Computed values

At the PBEsol level, Pd segregant at the Ti-terminated Mo(110)/TiN(111) coincidence interface (1 solute per 0.98 nm², 14:13 surface unit cell match, twist angle 0.8°, TiN strain 0.2% and -2.7%) (remark: the same calculation in r2SCAN missed its lab check; an idealized interface, with no sites tried inside the TiN) shows a ΔW$_{sep}$ per solute atom (Rice-Wang), solute on the Mo fracture surface, negative for embrittlement of -0.46 eV.
According to HSE06 on r2SCAN geometries, a Ga atom (bonded to 5 O; 3.75 Å from the defect) at interstitial H (charge -1; as H on metal; nearest metals Ga at 1.7 Å, In at 1.9 Å, In at 2.9 Å, In at 3.2 Å and Ga at 3.6 Å) in In-Ga-O in the amorphous phase (In:Ga at. ratio 2:1) (remark: such values missed their lab check; a learned potential made the glass; usually not the lowest form at this charge; the sign means little, as η is near 1) has a ⁷¹Ga quadrupolar coupling constant C_Q of 14.1 MHz.
According to rev-vdW-DF2, the band of the antisymmetric C-H stretch of CH3 bonded to In and Mo (one mode per cell) at the reacting site after the step InMe3 → InMe2* + Me* on Mo(110) (clean) (supercell cross-section 1.1 nm²) (remark: such values missed their lab check in r2SCAN+rVV10; the product may have lower forms) has a ν̃_harm of 3018 cm-1.
At the HSE06 level, $\mathrm{Zn_{Ti}}$ in rutile (titania) (spin magnetic moments of 1 and 0 μB in charge states -1 and -2, respectively) (remark: one charge is never the lowest (negative U); depends on the cell's size) shows a ΔQ (-1/-2) of 3.45 amu^½ Å and a maximum atomic displacement between charge states -1 and -2 of 0.27 Å.
At the r2SCAN level, (Zn, Si) co-doped layered hexagonal AlN with 16.7% Zn and 16.7% Si on the cation sites, layers held flat (epitaxial constraint: wurtzite-phase (0001), biaxial strain +3%, single quasirandom configuration, Al$_{32}$Zn$_8$Si$_8$N$_{48}$) (remark: the same calculation in HSE06 missed its lab check) shows a computed band-gap energy (counting any defect levels) of 2.8 eV.
At the HSE06 on r2SCAN geometries level, an H atom (of a hydroxyl; nearest O at 0.970 and 2.21 Å; its O has Ga at 1.96 Å (which has 6 O), Zn at 2.07 Å (4 O)) at interstitial H (charge -1; as a hydroxyl; nearest metals Ga at 2.4 Å, Ga at 2.6 Å, Zn at 2.6 Å, Zn at 2.8 Å and Zn at 3.0 Å) in Ga-Zn-O in the amorphous phase (Ga:Zn at. ratio 1:2) (remark: such values missed their lab check, which had only other elements; a learned potential made the glass; metals trap two of the electrons, and in HSE06 such forms are almost never as stable as charge +1) shows a NQCC C_Q for ²H of 0.287 MHz and an electric field gradient asymmetry parameter of 0.03.
According to PBE0-D3(BJ) on a saddle from the learned potential OrbMol-v2, the abstraction W(CH$_3$)$_6$(g) + Cl(g) → W(CH$_2$)(CH$_3$)$_5$(g) + HCl(g) (remark: not checked against measurements; DFT didn't confirm this saddle) has a relative electronic energy of the doublet TS (separated reactants = 0) of -43.4 kJ/mol.
According to r2SCAN with a full core hole, an O atom (neighbours In at 2.03 Å (which has 6 O), In at 2.08 Å (5 O), In at 2.08 Å (6 O)) in amorphous In-Ga-Zn oxide (In:Ga:Zn = 2:1:3) (defect-free, quenched sample 4, 1 eV broadening, energy scale calibrated to ZnO's measured peak) (remark: not checked against measurements; a learned potential made the glass) has an O K-edge XANES peak height (absolute cross section, peak 1 of 2) of 1.08 Mb and a σ$_{abs}$ at O K-edge peak 2 of 2 of 0.79 Mb.
At the r2SCAN with a full core hole level, an O atom (of a hydroxyl; neighbours Ga at 1.88 Å (which has 4 O), Ga at 1.89 Å (5 O); H at 1.043 Å; 1.04 Å from the defect) at interstitial H (charge +1; as a hydroxyl; nearest metals Ga at 2.3 Å, Ga at 2.6 Å, Ga at 2.8 Å, Ga at 2.8 Å and Ga at 2.8 Å) in In-Ga-O in the amorphous phase (In:Ga at. ratio 1:5) (1 eV broadening applied, energy calibrant: measured ZnO peak) (remark: not checked against measurements; a learned potential made the glass) shows an O K-edge XANES peak height (absolute cross section, peak 1 of 3) of 1.37 Mb, a σ$_{abs}$ at O K-edge peak 2 of 3 of 0.72 Mb and an O K-edge XAS peak height (absolute cross section, 3rd of 3 peaks) of 1.24 Mb.
At the RPBE level, the TaC(100)-supported Bi_5 cluster (bare support) (adsorbed without reacting with the surface) (remark: the same calculation in r2SCAN+rVV10 missed its lab check) shows a total energy difference, heaped or upright configuration minus flat-lying configuration of -0.23 eV.
According to RPBE on rescaled r2SCAN geometries, a single Cl atom inserted into amorphous W$_2$N (in one cell, at the highest saddle of the easiest endless path, with nearby atoms W 2.38, W 2.39, W 2.46, N 2.54, N 2.58, N 2.63, W 2.84, W 2.89, W 2.97 Å away, without zero-point energy) (remark: not checked against measurements; the glass itself settled at a site, which makes this unsure; a cell of the glass isn't fully settled; the settled glass's own saddles weren't calculated, which makes the barrier unsure; a most stable site has a host atom moved to another place, and a lower one may have been missed; an unconverged hop may be higher; for H in metallic glasses such barriers are mostly above the measured ones; a learned potential made the glass) has a diffusion barrier of 4.16 eV.
At the r2SCAN ΔSCF on r2SCAN+rVV10 geometries level, a C atom (in a molecule with no bond to the surface; bonded to 3 H and N; one of 2 alike) of intact adsorbed 1,3-dimethylimidazol-2-ylidene on SiO$_2$(101) (α-cristobalite, OSiMe3: 2.4 nm⁻², OH: 2.4 nm⁻²) (at a coverage of 0.61/nm²) (remark: not checked against measurements; one of several forms of this termination) shows a core-level C 1s binding-energy shift (relative to C bonded to 3 H and N in gaseous IMe) of -0.56 eV, an initial-state part of the C 1s shift (relative to C bonded to 3 H and N in gaseous IMe) of 0.40 eV and a final-state (screening) part of the C 1s shift (relative to C bonded to 3 H and N in gaseous IMe) of -0.96 eV.
At the r2SCAN on HSE06 geometries level, C on O's site next to Ca on Hf's site in monoclinic HfO2 in P21/c (charge -1, spin 1/2, on the O site with 3 Hf at a mean 2.08 Å, about C1 symmetry, nucleus: Hf with 7 O at 2.04 to 2.23 Å, 3.11 Å from the atom with the most spin) shows a net unpaired spin inside the atomic Voronoi polyhedron of 0.011 electrons.
At the HSE06 level, Te on O's site in bixbyite In2O3 in Ia-3 (net spin 0 μB at charge +2 and 1 μB at charge +1) (remark: one charge is never the lowest (negative U); such values missed their lab check) shows an E(q = +2, R$_{eq}$ of q = +1) − E(q = +2, R$_{eq}$ of q = +2) of 1.21 eV, a HR factor, q = +2, starting at the q = +1 geometry of 38, an accepting-mode phonon energy ħΩ for charge state +2, along the +2/+1 configuration coordinate of 29 meV and an accepting-mode phonon energy ħΩ for charge state +1, along the +2/+1 configuration coordinate of 22 meV.
According to LAK on r2SCAN geometries, an H on metal at an O vacancy holding one H (charge +1) in In-Zn-O in the amorphous phase (In:Zn at. ratio 1:5) (remark: such values missed their lab check, which had only other elements; a learned potential made the glass; some sites include a lasting rearrangement of the glass) has a ⟨abs(C_Q)⟩ of ²H over 3 sites bonded to 3 Zn of 0.040 MHz.
At the r2SCAN ΔSCF on r2SCAN+rVV10 geometries level, a surface Ru atom (bonded to H, O and 9 Ru; 1.2 Å below the adsorbate-free surface's top heavy atom; one of 2 alike) beside reacted SiH2(NEt2)2 (split into C8H20N2Si (on O and Ru) and 2 × H (on Ru)) on Ru(0001)-p(2×2)-O (θ = 1/4, hcp sites) (at a coverage of 0.57/nm²) (remark: its lab check passed, but had no case like this; other products may be lower) shows a Ru 3d5/2 binding energy (referenced to the Fermi level, calibrated to one measured line) of 280.02 eV, a XPS chemical shift of Ru 3d5/2 from the substrate component of 0.02 eV, a Ru 3d5/2 XPS shift due to initial-state effects, measured from the substrate's own peak of 0.04 eV and a Ru 3d5/2 core-level shift from the substrate line (final-state part only) of -0.02 eV.